First-principles data

r2SCAN+rVV10 predicts that YAsS3 [Ama2] has an electrons per atom (filled shells, Y 4d) of 1.6, an electrons per atom (filled shells, As 4s) of 1.8, a band centre from the valence band top (filled shells, As 4s) of -10.28 eV, an electrons per atom (filled shells, As 4p) of 2.7, an electrons per atom (filled shells, S 3p) of 4.6 and a band centre from the valence band top (filled shells, S 3p) of -2.51 eV.
DFT-r2SCAN gives La2Ni3PtSb4 [P-4m2] an electrons per atom (filled shells, La 5d) of 2.3, a band centre from the Fermi level (filled shells, La 5d) of -2.82 eV, an electrons per atom (filled shells, La 4f) of 0.2, a band centre from the Fermi level (filled shells, La 4f) of -1.82 eV, an electrons per atom (filled shells, Ni 3d) of 9.0 and a band centre from the Fermi level (filled shells, Ni 3d) of -1.94 eV.
r2SCAN+rVV10 predicts that Rb6Sn5I6F10 [C2/m] has an electrons per atom (filled shells, I 5p) of 5.4, a band centre from the valence band top (filled shells, I 5p) of -1.90 eV, an electrons per atom (filled shells, F 2p) of 5.7 and a band centre from the valence band top (filled shells, F 2p) of -4.74 eV.
DFT-r2SCAN gives YHfNi2As2 [P63/mmc] an electrons per atom (filled shells, Y 4d) of 2.2, an electrons per atom (filled shells, Hf 5d) of 3.1, a band centre from the Fermi level (filled shells, Hf 5d) of -3.02 eV, an electrons per atom (filled shells, Ni 3d) of 8.9, a band centre from the Fermi level (filled shells, Ni 3d) of -2.17 eV and an electrons per atom (filled shells, As 4s) of 1.5.
r2SCAN+rVV10 gives Ra2NCl [R-3m] an electrons per atom (filled shells, N 2p) of 4.8, a band centre from the valence band top (filled shells, N 2p) of -0.59 eV, an electrons per atom (filled shells, Cl 3p) of 5.8 and a band centre from the valence band top (filled shells, Cl 3p) of -4.81 eV.
DFT-r2SCAN predicts that Mg2TaAl5 [I4/mmm] has an electrons per atom (filled shells, Ta 5d) of 4.4, a band centre from the Fermi level (filled shells, Ta 5d) of -2.62 eV, an electrons per atom (filled shells, Al 3p) of 2.4 and a band centre from the Fermi level (filled shells, Al 3p) of -3.85 eV.
r2SCAN+rVV10 predicts that Rb4YAc3Se8 [R-3m] has an electrons per atom (filled shells, Rb 4p) of 6.0, a band centre from the valence band top (filled shells, Rb 4p) of -10.07 eV, an electrons per atom (filled shells, Y 4d) of 1.6, an electrons per atom (filled shells, Ac 6d) of 1.8, an electrons per atom (filled shells, Ac 5f) of 0.5 and a band centre from the valence band top (filled shells, Ac 5f) of -1.90 eV.
DFT-r2SCAN gives Sr2Au4Ge3Bi [P-4m2] an electrons per atom (filled shells, Bi 6s) of 1.9, a band centre from the Fermi level (filled shells, Bi 6s) of -11.08 eV, an electrons per atom (filled shells, Bi 6p) of 3.5 and a band centre from the Fermi level (filled shells, Bi 6p) of -3.33 eV.
DFT-r2SCAN gives La6CoGe2S14 [P3] an electrons per atom (filled shells, La 5d) of 1.7, an electrons per atom (filled shells, La 4f) of 0.2, a band centre from the valence band top (filled shells, La 4f) of -1.57 eV, an electrons per atom (filled shells, Co 3d) of 7.4, a band centre from the valence band top (filled shells, Co 3d) of -2.37 eV and an electrons per atom (filled shells, Ge 4s) of 1.2.
r2SCAN+rVV10 predicts that Tb5CuBi3 [P-62m] has an electrons per atom (filled shells, Bi 6p) of 3.6 and a band centre from the Fermi level (filled shells, Bi 6p) of -2.99 eV.
r2SCAN+rVV10 gives Cs2Ag2ZrS4 [C222] an electrons per atom (filled shells, Cs 5p) of 6.0, a band centre from the valence band top (filled shells, Cs 5p) of -8.14 eV, an electrons per atom (filled shells, Ag 4d) of 9.8, a band centre from the valence band top (filled shells, Ag 4d) of -3.33 eV, an electrons per atom (filled shells, Zr 4d) of 2.9 and an electrons per atom (filled shells, S 3p) of 4.9.
DFT-r2SCAN predicts that Sc2NbCo5Si2 [P4/mbm] has an electrons per atom (filled shells, Si 3p) of 3.1 and a band centre from the Fermi level (filled shells, Si 3p) of -4.27 eV.
DFT-r2SCAN predicts that Ca2InGa2 [Cmmm] has an electrons per atom (filled shells, Ga 4p) of 2.6 and a band centre from the Fermi level (filled shells, Ga 4p) of -2.49 eV.
DFT-r2SCAN gives ThRu4As12 [Im-3] an electrons per atom (filled shells, Th 6d) of 2.5, an electrons per atom (filled shells, Th 5f) of 0.7, a band centre from the valence band top (filled shells, Th 5f) of -2.04 eV, an electrons per atom (filled shells, Ru 4d) of 7.4, a band centre from the valence band top (filled shells, Ru 4d) of -2.81 eV and an electrons per atom (filled shells, As 4s) of 1.6.
DFT-r2SCAN gives LaCr4Al8 [I4/mmm] an electrons per atom (filled shells, Al 3p) of 2.2 and a band centre from the Fermi level (filled shells, Al 3p) of -3.60 eV.
DFT-r2SCAN predicts that Pd3Pt3Zn [P6_3/m] has an electrons per atom (filled shells, Pd 4d) of 9.3, a band centre from the Fermi level (filled shells, Pd 4d) of -2.70 eV, an electrons per atom (filled shells, Pt 5d) of 9.0, a band centre from the Fermi level (filled shells, Pt 5d) of -3.14 eV, an electrons per atom (filled shells, Zn 3d) of 10 and a band centre from the Fermi level (filled shells, Zn 3d) of -7.01 eV.
r2SCAN+U gives Ba2NiTe3O12 [R-3m] an electrons per atom (filled shells, Ba 5p) of 6.0, a band centre from the valence band top (filled shells, Ba 5p) of -12.11 eV, an electrons per atom (filled shells, Ni 3d) of 8.2, a band centre from the valence band top (filled shells, Ni 3d) of -2.00 eV, an electrons per atom (filled shells, Te 5s) of 0.7 and a band centre from the valence band top (filled shells, Te 5s) of -10.15 eV.
DFT-r2SCAN gives BaPd2Ga2 [P2_1/c] an electrons per atom (filled shells, Ba 5p) of 6.0, a band centre from the Fermi level (filled shells, Ba 5p) of -13.90 eV, an electrons per atom (filled shells, Pd 4d) of 9.3, a band centre from the Fermi level (filled shells, Pd 4d) of -3.41 eV, an electrons per atom (filled shells, Ga 4s) of 1.3 and a band centre from the Fermi level (filled shells, Ga 4s) of -6.39 eV.
DFT-r2SCAN gives Rb4Pb9 [P2_1/m] an electrons per atom (filled shells, Rb 4p) of 6.0, a band centre from the valence band top (filled shells, Rb 4p) of -12.98 eV, an electrons per atom (filled shells, Pb 6s) of 1.7, a band centre from the valence band top (filled shells, Pb 6s) of -8.23 eV, an electrons per atom (filled shells, Pb 6p) of 2.5 and a band centre from the valence band top (filled shells, Pb 6p) of -2.07 eV.
r2SCAN+rVV10 predicts that BaSnSb [P-6m2] has an electrons per atom (filled shells, Sb 5s) of 1.7, a band centre from the Fermi level (filled shells, Sb 5s) of -9.34 eV, an electrons per atom (filled shells, Sb 5p) of 3.8 and a band centre from the Fermi level (filled shells, Sb 5p) of -2.76 eV.
DFT-r2SCAN gives Ca2Pd4AgAs3 [P-4m2] an electrons per atom (filled shells, As 4p) of 3.9 and a band centre from the Fermi level (filled shells, As 4p) of -3.68 eV.
DFT-r2SCAN predicts that Y2InGa3 [Fmmm] has an electrons per atom (filled shells, Ga 4s) of 1.0, a band centre from the Fermi level (filled shells, Ga 4s) of -7.25 eV, an electrons per atom (filled shells, Ga 4p) of 2.4 and a band centre from the Fermi level (filled shells, Ga 4p) of -2.87 eV.
DFT-r2SCAN predicts that Ta3AsTe3 [P6_3/m] has an electrons per atom (filled shells, Ta 5d) of 4.2, a band centre from the Fermi level (filled shells, Ta 5d) of -2.84 eV, an electrons per atom (filled shells, As 4s) of 1.5, a band centre from the Fermi level (filled shells, As 4s) of -12.14 eV, an electrons per atom (filled shells, As 4p) of 3.7 and a band centre from the Fermi level (filled shells, As 4p) of -4.28 eV.
r2SCAN+rVV10 gives KAuTe2 [P4/mbm] an electrons per atom (filled shells, Te 5p) of 4.6 and a band centre from the valence band top (filled shells, Te 5p) of -2.07 eV.
DFT-r2SCAN predicts that Mo2CoRh [Pmmm] has an electrons per atom (filled shells, Mo 4d) of 5.2, a band centre from the Fermi level (filled shells, Mo 4d) of -2.84 eV, an electrons per atom (filled shells, Co 3d) of 7.7, a band centre from the Fermi level (filled shells, Co 3d) of -2.33 eV, an electrons per atom (filled shells, Rh 4d) of 8.2 and a band centre from the Fermi level (filled shells, Rh 4d) of -3.26 eV.
DFT-r2SCAN predicts that ZrTiRh2Sb2 [Pm] has an electrons per atom (filled shells, Sb 5s) of 1.5, a band centre from the valence band top (filled shells, Sb 5s) of -10.00 eV, an electrons per atom (filled shells, Sb 5p) of 3.6 and a band centre from the valence band top (filled shells, Sb 5p) of -3.34 eV.
DFT-r2SCAN gives ZrCoNi4 [F-43m] an electrons per atom (filled shells, Zr 4d) of 3.3, a band centre from the Fermi level (filled shells, Zr 4d) of -2.77 eV, an electrons per atom (filled shells, Co 3d) of 7.7, a band centre from the Fermi level (filled shells, Co 3d) of -2.13 eV, an electrons per atom (filled shells, Ni 3d) of 8.8 and a band centre from the Fermi level (filled shells, Ni 3d) of -2.11 eV.
DFT-r2SCAN gives Fr2In4O7 [P-31m] an electrons per atom (filled shells, In 5s) of 0.6, a band centre from the valence band top (filled shells, In 5s) of -4.20 eV, an electrons per atom (filled shells, In 5p) of 0.8, a band centre from the valence band top (filled shells, In 5p) of -2.46 eV, an electrons per atom (filled shells, O 2p) of 5.0 and a band centre from the valence band top (filled shells, O 2p) of -1.40 eV.
DFT-r2SCAN predicts that FeCu5Al2 [P4/mmm] has an electrons per atom (filled shells, Fe 3d) of 6.8, a band centre from the Fermi level (filled shells, Fe 3d) of -2.58 eV, an electrons per atom (filled shells, Cu 3d) of 9.7, a band centre from the Fermi level (filled shells, Cu 3d) of -3.51 eV, an electrons per atom (filled shells, Al 3p) of 2.8 and a band centre from the Fermi level (filled shells, Al 3p) of -3.92 eV.
DFT-r2SCAN gives Cs2Ru2OF10 [P2/c] an electrons per atom (filled shells, Cs 5p) of 6.0, a band centre from the valence band top (filled shells, Cs 5p) of -5.08 eV, an electrons per atom (filled shells, Ru 4d) of 5.3, a band centre from the valence band top (filled shells, Ru 4d) of -4.10 eV, an electrons per atom (filled shells, O 2p) of 4.7 and a band centre from the valence band top (filled shells, O 2p) of -3.31 eV.
r2SCAN+U gives MnGa2O4 [Fd-3m] an electrons per atom (filled shells, O 2p) of 5.0 and a band centre from the valence band top (filled shells, O 2p) of -3.46 eV.
DFT-r2SCAN gives Y3N2S [P-3m1] an electrons per atom (filled shells, Y 4d) of 1.6, a band centre from the Fermi level (filled shells, Y 4d) of -3.73 eV, an electrons per atom (filled shells, N 2p) of 4.2, a band centre from the Fermi level (filled shells, N 2p) of -3.78 eV, an electrons per atom (filled shells, S 3p) of 4.7 and a band centre from the Fermi level (filled shells, S 3p) of -4.98 eV.